First-principles data

Ni4Au in C2/m by PBEsol+SOC => net spin moment 0.49 μ_B/atom
tetragonal BaCo2Sb2 in I4/mmm, no. 139, in the BaRh2Sb2 lattice by r2SCAN => net spin moment 0.31 μ_B/atom
rhombohedral NiAlO3 in R-3, no. 148 by SOGGA => net spin moment 0.20 μ_B/atom
SrRhF6 in R-3 by WC => net spin moment 0.12 μ_B/atom
cubic ordered Hf0.5Ti0.5Mn2 in F-43m, no. 216 by r2SCAN (remark: doubtful) => net spin moment 0.75 μ_B/atom
Mn5Fe in Cmmm by PBEsol+SOC (remark: doubtful: the run may have ended in a false, metastable or unconverged electronic or spin state) => net spin moment 0.01 μ_B/atom
monoclinic Sr2MnZnO2S2 in Cm, no. 8 by HLE17 => net spin moment 0.00 μ_B/atom
B20 MnSi in P213 by AM05 => net spin moment 0.49 μ_B/atom; vs experiment: saturation moment per atom 0.2 μB (magnetization measurement)
rutile VO2 by optB86b-vdW+U => net spin moment 0.33 μ_B/atom
trigonal InMnVCl6 in P312, no. 149 by PBEsol => net spin moment 0.78 μ_B/atom
trigonal Fe2CoIr6 in P-31m, no. 162, +3% (0001) biaxial strain by WC => net spin moment 0.75 μ_B/atom
B2 MnRh by PBEsol => net spin moment 2.02 μ_B/atom